Q: What does HSE06 hybrid DFT give for the barium vanadium nitride BaVN<sub>3</sub> (Cmcm, orthorhombic) (4 GPa) (remark: doubtful)?
A: The calculated minimum vertical band gap is 0.432 eV.

Q: What does DFT (PBEsol) give for NiAs-type ScTe?
A: The ΔE<sub>f</sub> is -1.23 eV/atom.

Q: What does DFT (PBEsol) give for ordered Hf<sub>0.5</sub>Ti<sub>1.5</sub>MoPt (I4mm, tetragonal) (ε<sub>biax</sub> = -1.2% in the (110) plane) (remark: without LO-TO splitting)?
A: The highest optical phonon frequency at Γ is 307 cm-1.

Q: What does HSE06 hybrid DFT give for Cs<sub>4</sub>H<sub>4</sub>S<sub>2</sub>TeSe (Cm, monoclinic)?
A: The calculated band gap E<sub>g</sub> is 3.68 eV.